Calculated properties

According to PET-MAD-S 1.6 (machine-learned potential), Ca4InBi (P4mm, tetragonal) has an elastic modulus C44 of 21.40 GPa, a Poisson's ratio (Hill) of 0.256, a longitudinal acoustic velocity (polycrystalline average) of 3.585 km s⁻¹, a S-wave velocity of the polycrystalline material of 2.052 km s⁻¹ and a Debye temperature (elastic) of 210.2 K.
According to DFT-PBE, GaTaC2 (P63mc) (remark: without LO-TO splitting) has a highest optical phonon frequency at Γ of 823 cm^-1.